Calculated properties

With r²SCAN, we obtain for ZrNbAl6 in P4/mmm an avg. Im ε_inter for λ from 800 to 2500 nm of 21. Calculations on 1T-TaS2 in P-3m1, No. 164 with r2SCAN+rVV10 yield a L* of 70, an a* (CIELAB colour) of -3, a CIELAB b* of 21 and a CIELAB chroma of 21. Calculations on V4Al23 in P63/mmc, No. 194 with r²SCAN yield an average Bader charge of V of -0.37 e and an average Bader charge of Al of 0.06 e. Calculations on Ni4Au2Si7 in C2/m with r²SCAN yield a density of electronic states at εF of 0.14 per eV per atom. Calculations on SrCu2GaSi in Imm2 with r²SCAN yield a volume-normalised absorption cross-section of a small spherical particle in water over 400–700 nm of 18 μm²/μm³ and a volume-normalised absorption cross-section of a small spherical particle in water over 700–1350 nm of 6.4 μm²/μm³. With r²SCAN, we obtain for NaPdGaO4 in Imma a Pd 4d orbital occupancy per atom of 7.9, a VBM-referenced center of mass of the occupied Pd 4d partial DOS of -3.61 eV, a Ga 4s orbital occupancy per atom of 0.5, a VBM-referenced center of mass of the occupied Ga 4s partial DOS of -5.33 eV, a Ga 4p orbital occupancy per atom of 0.7 and a VBM-referenced center of mass of the occupied Ga 4p partial DOS of -3.72 eV. With r²SCAN, we obtain for NiPd3 in Pmm2 a plasma energy of 5.21 eV, an rms electron group velocity at EF of 3.60 ×10⁵ m/s, an electrical resistivity times electron MFP of 8.49 ×10⁻¹⁶ Ω m², an ωp,min of 4.30 eV, an ωp,max of 5.98 eV and a ρ × λ (best axis) of 6.63 ×10⁻¹⁶ Ω m². With r2SCAN+rVV10, we obtain for Ge2SiF8 in C2/m, No. 12 a mean Ge Bader volume of 16.7 Å³, a mean Si Bader volume of 2.3 Å³ and a mean F Bader volume of 13.9 Å³. Calculations on CaCo(AsO4)(OH) in P212121 with r2SCAN+U yield a pressure coefficient of the band gap dE_g/dP of -5.9 meV/GPa, a calculated band-gap deformation potential dE_g/d ln V of 0.58 eV, a calculated volume deformation potential of the minimum direct band gap of 0.76 eV, a logarithmic volume derivative of the magnetic moment of 0.00 and a bulk modulus of 97.7 GPa. With r²SCAN, we obtain for Sr2MgPd4P3 in P-4m2, No. 115 a Fermi-level DOS projected onto Sr 4d orbitals (per eV per Sr atom) of 0.38, a Fermi-level DOS projected onto Pd 4d orbitals (per eV per Pd atom) of 0.40 and a Fermi-level DOS projected onto P 3p orbitals (per eV per P atom) of 0.58. Calculations on Nb2MoRh9 in P4/mmm, No. 123 with r²SCAN yield a plasma energy of 5.22 eV, an rms electron group velocity at EF of 5.24 ×10⁵ m/s, an electrical resistivity times electron MFP of 10.1 ×10⁻¹⁶ Ω m², an ωp,min of 4.84 eV, an ωp,max of 5.41 eV and a ρ × λ (best axis) of 9.34 ×10⁻¹⁶ Ω m². Calculations on Y2CuAu3Al4 in P-4m2 with r²SCAN yield a mean Y Bader volume of 16.3 Å³, a mean Cu Bader volume of 19.9 Å³, a mean Au Bader volume of 33.8 Å³ and a mean Al Bader volume of 8.8 Å³. Calculations on YbO(OH) in Pnma with r²SCAN yield a net magnetization of 0.2 μB per atom. With r²SCAN, we obtain for the 189Os Mössbauer resonance in Sr2HgOsO6 in R3, No. 146 a δ(Os) relative to the ¹⁸⁹Ir source of -1.11 mm/s. With r²SCAN, we obtain for Ca2MgIr3 in P63/mmc, No. 194 an E_coh (SOC) of 4.64 eV per atom. Calculations on KPaS2 in R-3m, No. 166 with r2SCAN+rVV10 yield a volume-normalised absorption cross-section of a small spherical particle in water over 400–700 nm of 12 μm²/μm³ and a volume-normalised absorption cross-section of a small spherical particle in water over 700–1350 nm of 8.4 μm²/μm³. Calculations on La8RuSn2 in C2/m, No. 12 with r²SCAN yield a volume-normalised absorption cross-section of a small spherical particle in water over 400–700 nm of 14 μm²/μm³ and a volume-normalised absorption cross-section of a small spherical particle in water over 700–1350 nm of 5.0 μm²/μm³. With r²SCAN, we obtain for La6CoPt2 in P21/c, No. 14 a formation energy per atom of -0.6 eV per atom. Calculations on CaMnBr4 in C2/m, No. 12 with r2SCAN+U+rVV10 yield a formation energy per atom of -1.8 eV per atom. Calculations on Ba6N3Br2Cl in C2/m, No. 12 with r2SCAN+rVV10 yield an atomic volume of 28 Å^3/atom. Calculations on Y2Ag3Ga in Pmm2 with r²SCAN yield a formation energy per atom of -0.4 eV per atom. With r²SCAN, we obtain for MgRuGa in Amm2, No. 38 a Fermi-level DOS projected onto Ru 4d orbitals (per eV per Ru atom) of 0.76, a Fermi-level DOS projected onto Ga 4s orbitals (per eV per Ga atom) of 0.020 and a Fermi-level DOS projected onto Ga 4p orbitals (per eV per Ga atom) of 0.28. With r²SCAN, we obtain for Sc3RhGa2AlGe2 in Amm2 a magnitude of the Ge quadrupole coupling constant of 35.5 MHz and a maximum germanium nuclear quadrupole resonance (NQR) frequency of 5.82 MHz. Calculations on Li4Ce3Ge4 in Immm, No. 71 with r²SCAN yield a plasma energy of 1.42 eV, an rms electron group velocity at EF of 1.73 ×10⁵ m/s, an electrical resistivity times electron MFP of 51.3 ×10⁻¹⁶ Ω m², an ωp,min of 1.22 eV, an ωp,max of 1.62 eV and a ρ × λ (best axis) of 37.5 ×10⁻¹⁶ Ω m².